First-principles data

## 4Hc-TaSe₂
DFT (LDA) results
average DOS within approximately ±0.4 eV of the Fermi level: 0.690 states/eV per atom

## SrLaSi₃ (001) (space group #63), 14.1 Å thick film
r2SCAN+SOC results
remark: doubtful: it includes the strain energy of another functional's geometry
surface energy: 0.65 J/m2

## Mo₂Se₃Te (space group #12)
rVV10 results
softest optical mode frequency at q = 0 (negative if unstable): 21.95 1/cm

## Hf₂Ir (001) (space group #139), 5.2 Å thick film
DFT-PBEsol results
average DOS within approximately ±0.2 eV of the Fermi level: 0.775 states/eV per atom

## BaO₆Cl₂ (space group #43), F(O) (site 2 of 3), 1 in every 24 substituted
DFT-HSE06 results
substitution energy: -1.26 eV

## RuPdAs (space group F-43m), neutral Pd vacancy, 48-atom cell
DFT-HSE06 results
average DOS within approximately ±0.4 eV of the Fermi level: 0.408 states/eV per atom

## ZrV₂B₂ (100) (space group #139), 6.8 Å thick film
DFT-HSE06 results
remark: doubtful: it includes the strain energy of another functional's geometry
surface energy: 3.29 J/m2

## Zr₄Si₄Te₂SeS (space group #107)
LDA (VWN) results
remark: doubtful: it includes the strain energy of another functional's geometry
mixing energy relative to Zr₂Si₂TeSe and Zr₂Si₂TeS in the P4mm structure: 2.004 meV atom⁻¹

## RhIn2 (space group Fm-3m), (111) surface, 10.9 Å film
r2SCAN+SOC results
average DOS within approximately ±0.2 eV of the Fermi level: 0.543 states/eV per atom

## TiPt9Pd2 (space group P4/mmm), Ag substituting for Pd, 1 in 4
DFT-PBEsol results
average DOS within approximately ±0.4 eV of the Fermi level: 1.033 states/eV per atom

## Sc2CuSe (space group Cmcm), (010) surface, 10.5 Å film
HISS results
calculated band gap: 0.00 eV

## Mn₂Rh₆B (111) (space group #225), 8.9 Å thick film
PET-OMat-S (machine-learned potential) results
surface energy: 1.76 J/m2

## InGaLu2O6 (space group C2/m)
optB88-vdW results
remark: doubtful: it includes the strain energy of another functional's geometry
formation enthalpy: -2.91 eV/atom

## Pt₂Cu (001) (space group #62), 12.2 Å thick film
DFT-r2SCAN results
mean nearest-neighbour distance: 2.603 Å
z_max − z_min of the slab's atomic positions: 10.60 Å
shortest interatomic distance d_min: 2.565 Å

## PdAu₂Sn₄ (110) (space group #12), 3.9 Å thick film
DFT-HSE06 results
work function φ: 4.41 eV

## Hf₃Fe₂In₃ (space group #157), Zn(In), 1 in every 9 substituted
DFT-r2SCAN results
average DOS within approximately ±0.4 eV of the Fermi level: 0.714 states/eV per atom